Within r2SCAN+rVV10, the reaction Mo(MeCp)(CO)2(NO) → O* + C8H7MoNO2* (Mo(MeCp)(CO)2(NO) = dicarbonyl(methylcyclopentadienyl)(nitrosyl)molybdenum) at a full inhibitor layer of bis(dimethylamino)dimethylsilane (bound by SiMe2(NMe2)2 → SiC4H12N* + C2H6N*; 1.1 per nm²), less one molecule per cell, on bare TiN(100) (1.78 nm² cell) (remark: an unconfirmed saddle; its electronic state is in doubt) is found to have a d(N–O) of the reacting pair at the TS of 1.71 Å, a d(N–Ti) of the reacting pair at the TS of 1.93 Å and a d(O–Ti) of the reacting pair at the TS of 1.77 Å.